DFT results

According to r²SCAN, Nb3VB7 [Cmcm] has an ε_2^inter(0.5 eV) of 130, an ε_2^inter(0.75 eV) of 78, an ε_2^inter(1 eV) of 57, an ε_2^inter(1.25 eV) of 40, an ε_2^inter(1.5 eV) of 28 and an ε_2^inter(2 eV) of 22.
According to r²SCAN, V5Mo4Au [P4/mmm] has an ε_2^inter(3 eV) of 22 and an ε_2^inter(5 eV) of 13.
At the r²SCAN level, tetragonal Ga₄Zn₃PtSr₂ [P4̄m2] shows an ε_2^inter(3 eV) of 10 and an ε_2^inter(5 eV) of 5.6.
According to r²SCAN, monoclinic Al₅Ag₆ [Cm] has an ε_2^inter(3 eV) of 9.5 and an ε_2^inter(5 eV) of 3.2.